Within PBEsol, the (100) SnBa4F10 surface (I4/m) (9.6 Å film) is found to have a surface energy of 0.76 J/m2.
The (11-20) surface of V4ZnAlC2 (P-6m2) (5.8 Å film) was studied in HSE06, where its density of states within about 0.2 eV of the Fermi level equals 0.421 states/eV per atom.
A neutral tantalum-on-lanthanum antisite in TaLaSr2O6 (P21/c) (40-atom cell) was studied in Hartree-Fock, where its net spin moment of the cell equals 2 μB and its largest spin moment on one atom equals 0.976 μB.
Within r²SCAN, the (0001) GaZn8Ni6 surface (R-3) (9.7 Å film) is found to have a mean distance to the nearest neighbour of 2.386 Å, a distance between the film's outermost nuclei of 8.267 Å and a shortest distance between two atoms of 2.362 Å.
Neutral interstitial bismuth in La5As4Bi (I4/mmm) (30-atom cell) was studied in r²SCAN, where its largest shift of a host atom equals 2.448 Å.
Rh2Mg2Sr (I4/mmm) was studied in LDA, where its density of states within about 0.4 eV of the Fermi level equals 0.586 states/eV per atom.
Within HSE06, Be substituting for Mg (6-fold site) in Mg2PdO4 (Imma) (1 in 16) is found to have a computed widest gap near the Fermi level of 2.498 eV and a computed gap between filled and empty levels of 2.498 eV.
A sheet of GaAgP2S6 (C2) (2 layers) was studied in N12-SX, where its ionization energy equals 6.35 eV.
Within MS2, Ga3Al2B3P8 (P222) is found to have a formation energy of -0.34 eV/atom.
Within EAM (force field), the (0001) WTa3 surface (R-3m) (5.6 Å film) is found to have a surface energy of 2.71 J/m2.
Within WC, a (0001) film of SnGa2Mn2 (about 15 Å thick (on the ordered crystal's own axes)) is found to have a computed band gap of 0.00 eV.
Carbon substituting for zinc in ZnTe (P6422) (1 in 12) was studied in LDA (remark: doubtful: it includes the strain energy of another functional's geometry), where its substitution energy equals 5.33 eV.
Antimony substituting for selenium in SrSeO3 (Pnma) (25% Sb) was studied in sX-LDA, where its computed gap between filled and empty levels equals 0.000 eV.
Y4Au5In (P4/mmm) was studied in PBEsol, where its volume equals 21.9 Å³/atom.
Within r²SCAN, Mn3Ge (Pm-3m) is found to have a net magnetic moment of 2.34 μB/atom. Measurements on Mn3Ge (D0_22, I4/mmm) find a saturation moment per atom of 0.23 μB (298 K, composition Mn3.4Ge).
Tin substituting for tungsten in WBa2O5 (Pnma) (1 in 4) was studied in BEEF-vdW (remark: doubtful: it includes the strain energy of another functional's geometry), where its substitution energy equals 6.72 eV.
The (110) surface of MoPt (Pmma) (4.6 Å film) was studied in HSE06 (remark: doubtful: it includes the strain energy of another functional's geometry), where its surface energy equals 2.75 J/m2.
the (100) ordered HgS0.6Se0.4 surface (C2) (18.9 Å film) was studied in PBEsol, where its mean distance to the nearest neighbour equals 2.497 Å, its distance between the film's outermost nuclei equals 18.66 Å and its shortest distance between two atoms equals 2.321 Å.
Within PBEsol, the (100) CuMoTi surface (P4/nmm) (7.8 Å film) is found to have a surface energy of 2.79 J/m2.
Within r²SCAN, orthorhombic perovskite ZrSrO3 (Pnma) is found to have a lattice constant a of 5.840 Å, a lattice constant b of 8.209 Å and a lattice constant c of 5.794 Å. When it is measured, a = 4.1 Å (perovskite, on the paper's own axes).
Within r²SCAN, V2K2HF3Cl4 (Fmmm) (remark: doubtful: it includes the strain energy of another functional's geometry) is found to have an energy of mixing from KVF2Cl2 and KVH2Cl2 in the P4/mmm structure of 0.632 meV/atom.
Yttrium substituting for palladium in PdTa (P4/nmm) (1 in 16) was studied in optB88-vdW, where its density of states within about 0.4 eV of the Fermi level equals 0.718 states/eV per atom.
Copper substituting for silicon in Fe5Si3 (P63/mcm) (1 in 12) was studied in MS-PBEl, where its density of states within about 0.4 eV of the Fermi level equals 0.563 states/eV per atom, its spin polarisation near the Fermi level equals -44.14 %, its net spin moment of the cell equals 38.06 μB and its largest spin moment on one atom equals 2.719 μB.
Phosphorus substituting for sulfur (site 3 of 4) in YKGeS4 (P21) (1 in 16) was studied in r²SCAN, where its net spin moment of the cell equals 1 μB and its largest spin moment on one atom equals 0.364 μB.